{"compound": "OOH adsorbed on O-precovered Rh(111) with 11.9 O atoms per nm²", "system": "1.01 nm² cell", "method": "rev-vdW-DF2", "remark": "the layer rearranges into a higher form than its reference, and a lower one may exist; an adsorbed state may be short-lived", "smallest bond length between O of the adsorbate and Rh of the surface [Å]": 2.08, "d(O–O) in the adsorbate [Å]": 1.46, "O–H bond length in the adsorbate [Å]": 0.98}